DFT (r2SCAN) run on Li2PtF6 (lithium platinum fluoride) in P42/mnm, no. 136, neutral interstitial H atom (H_i), 36-atom supercell finished: maximum change in position of a host atom = 0.537 Å
DFT (r2SCAN) run on NiRhF6 (nickel rhodium fluoride) in R-3, no. 148, neutral F interstitial (F_i), 32-atom supercell finished: maximum change in position of a host atom = 1.998 Å
DFT (r2SCAN) run on Ba2ZrCrO6 (barium zirconium chromium oxide) in I4/mmm, no. 139, neutral Cr interstitial (Cr_i), 30-atom supercell finished: maximum change in position of a host atom = 0.541 Å
DFT (r2SCAN) run on Ta-Ru-Zn compound Ta4Ru5Zn in P4/mmm, no. 123, neutral interstitial H atom (H_i), 40-atom supercell finished: maximum change in position of a host atom = 0.206 Å
DFT (r2SCAN) run on Y8Si3Te4Se in R-3m, neutral C interstitial, 32-atom cell finished: maximum change in position of a host atom = 0.288 Å
DFT (r2SCAN) run on Ba-Ru-Ga compound Ba3Ru4Ga4 in I-42m, no. 121, neutral interstitial O atom (O_i), 33-atom supercell finished: maximum change in position of a host atom = 0.350 Å
r²SCAN+D3(BJ) run on AuSb2F12 in P-1, no. 2, neutral F-site vacancy (VF) (site 2 of 6), 30-atom supercell finished: maximum change in position of a host atom = 1.996 Å
DFT (r2SCAN) run on Ag2AuGaF6 (silver gold gallium fluoride) in C2/m, no. 12, neutral interstitial Cu atom (Cu_i), 30-atom supercell finished: maximum change in position of a host atom = 0.724 Å
DFT (r2SCAN) run on Sc4As3Se in Pm-3m, no. 221, neutral Se interstitial (Se_i), 32-atom supercell finished: maximum change in position of a host atom = 0.389 Å
DFT (r2SCAN) run on LaRuNAs in P4/nmm, neutral N vacancy, 32-atom cell finished: maximum change in position of a host atom = 0.249 Å
DFT (r2SCAN) run on cubic Laves phase Al2Yb, neutral Al-site vacancy (VAl), 24-atom supercell finished: maximum change in position of a host atom = 0.052 Å
DFT (r2SCAN) run on V3FeGaSe8 in R3m, neutral Se vacancy (next to 1 Fe and 2 V), 26-atom cell (remark: doubtful: the cells may differ in a second way, such as a distortion that only some of them made, so their differences needn't come from the stated change) finished: maximum change in position of a host atom = 0.441 Å
hybrid DFT (HSE06) run on Fr2ZnTe2 (francium zinc telluride) in C2/c, no. 15, neutral interstitial H atom (H_i), 30-atom supercell finished: maximum change in position of a host atom = 0.021 Å
DFT (r2SCAN) run on MoAs (molybdenum arsenide) in P3m1, no. 156, neutral As interstitial (As_i), 36-atom supercell finished: maximum change in position of a host atom = 0.354 Å
DFT (r2SCAN) run on SrCoO6At in P312, neutral H interstitial, 27-atom cell finished: maximum change in position of a host atom = 0.041 Å
DFT (r2SCAN) run on Yb-Bi compound Yb4Bi3 in I-43d, no. 220, neutral interstitial C atom (C_i), 28-atom supercell finished: maximum change in position of a host atom = 0.676 Å
DFT (r2SCAN) run on La2Mg2Sb2N in I4/mmm, no. 139, neutral La interstitial (La_i), 35-atom supercell finished: maximum change in position of a host atom = 3.560 Å
DFT (r2SCAN) run on Y-Zr-Zn compound YZrZn in Cmcm, no. 63, neutral interstitial Ar atom (Ar_i), 36-atom supercell finished: maximum change in position of a host atom = 0.511 Å
DFT (r2SCAN) run on RuIrO4 (ruthenium iridium oxide) in Cmmm, no. 65, neutral O interstitial (O_i), 24-atom supercell finished: maximum change in position of a host atom = 0.625 Å
DFT (r2SCAN) run on V5B2C in I4/mcm, no. 140, neutral B interstitial (B_i), 32-atom supercell finished: maximum change in position of a host atom = 0.881 Å
DFT (r2SCAN) run on InGa2Al3P6 (indium gallium aluminum phosphide) in P-4m2, no. 115, neutral Ga interstitial (Ga_i), 24-atom supercell finished: maximum change in position of a host atom = 1.527 Å
DFT (r2SCAN) run on Fr2RuF6 in P-3m1, neutral Ru interstitial, 27-atom cell finished: maximum change in position of a host atom = 0.737 Å
DFT (r2SCAN) run on In4AlN5 (indium aluminum nitride) in Cm, no. 8, neutral N-site vacancy (VN) (site 1 of 5), 30-atom supercell finished: maximum change in position of a host atom = 0.277 Å
DFT (r2SCAN) run on InSnSe3 (indium tin selenide) in P-1, no. 2, neutral Sn interstitial (Sn_i), 30-atom supercell finished: maximum change in position of a host atom = 0.217 Å